First-principles data

When rhombohedral HfZrC2 [R-3m] (on the lattice of ZrTaC2) is calculated with PET-OMAD-S (machine-learned potential), the lowest optical phonon frequency at Γ (imaginary shown as negative) is 173.6 cm⁻¹.

We ran PBE+U on orthorhombic CrMnCsF6 [Imma] and found that its average volume per atom is 17.2 A^3/atom.

When tetragonal Sn2Pb2TeSSe2 [P4/mmm] (+0.75% biaxial strain in the (100) plane) is calculated with PBEsol, the strain energy Es is 0.938 meV/atom and the average in-plane normal stress (+ tensile, − compressive) is 0.705 GPa.

We ran PBE on orthorhombic ZrHf3O8 [Amm2] (-0.8% uniaxial strain along [100]) and found that its calculated bandgap is 4.40 eV.